Simulation summary

Sr2SSe (P4/mmm) by RS-DDH => calculated bandgap 3.6 eV
intermetallic PdNi2Al (P4/mmm), at 2.5 GPa by hybrid DFT (HSE06) => calculated bandgap 0.0 eV
Ba2ReH7 (Cm), -0.8% biaxial strain in the (001) plane by vdW-DF3-opt2 => calculated bandgap 1.3 eV
intermetallic Ni4CuAgAl2 (Cmmm) by DFT-PBEsol => calculated bandgap 0.0 eV
Al2SSeTe (Cm), on the lattice of Ga2SSeTe by hybrid DFT (HSE06) => calculated bandgap 2.1 eV
GaAl2BP4 (P3m1), +1% biaxial strain in the (0001) plane by hybrid DFT (HSE06) => calculated bandgap 1.5 eV
rubidium sodium selenide (RbNaSe) (P4/nmm) by hybrid DFT (HSE06) => calculated bandgap 2.9 eV
Rh2CuSi (Fm-3m) by PBEsol+SOC => calculated bandgap 0.0 eV
9R-ZnS (R3m) by DFT (LDA) => calculated bandgap 1.8 eV; vs experimental value: ZnS (phase not stated): band gap = 3.7 eV (0 K)
Ca4SOF4 (C2/m) by PBEsol+D3 => calculated bandgap 4.1 eV
intermetallic Cu3RhAl4 (Cmmm) by HISS => calculated bandgap 0.0 eV
Sc2S3 (C2/m), -1.5% uniaxial strain along [010] by DD-r2SCANH => calculated bandgap 2.3 eV; vs experimental value: unstrained Sc2S3 (Fddd): band gap = 2.8 eV
wolframite-type MgWO4 by hybrid DFT (HSE06) => calculated bandgap 5.0 eV; vs experimental value: band gap = 4.06 eV (wolframite, direct, optical absorption)
RbCd2BO3BrCl (R3) by hybrid DFT (HSE06) => calculated bandgap 4.1 eV
intermetallic ZrAl2 (P6/mmm), -1.5% uniaxial strain along [1-100] by HSEsol => calculated bandgap 0.0 eV; vs experimental value: unstrained ZrAl2 (P63/mmc): band gap = 0 eV (a metal, no gap)
intermetallic MgAuZn (Imma) by hybrid DFT (HSE06) => calculated bandgap 0.0 eV
cadmium zinc sulfide (Cd2ZnS3) (P3m1) by HISS+SOC => calculated bandgap 2.7 eV
MgBe2ZnS4 (P-42m), +2% biaxial strain in the (001) plane by GW (G0W0 from HSE06) => calculated bandgap 5.0 eV
SiF4 (I-43m), at 6 GPa by PBEsol0 => calculated bandgap 11.1 eV
ordered In0.5Ga0.5P (P3m1) by hybrid DFT (HSE06) => calculated bandgap 1.4 eV; vs experimental value: In0.5Ga0.5P (phase not stated): band gap = 1.83 eV (p-type layer in tandem cell)
palladium fluoride (PdF4) (Fdd2) by hybrid DFT (HSE06) (remark: doubtful) => calculated bandgap 3.1 eV
K2CdBrCl3 (Cm) by hybrid DFT (HSE06) => calculated bandgap 4.7 eV
CdZn3S2Se2 (Pm) by HISS => calculated bandgap 2.9 eV
orthorhombic MgSiN2 (Pna21), +2.25% biaxial strain in the (100) plane, other dimensions held by DFT (r2SCAN) => calculated bandgap 4.4 eV; vs experimental value: unstrained MgSiN2 (Pna21): band gap = 5.6 eV (X-ray emission and absorption)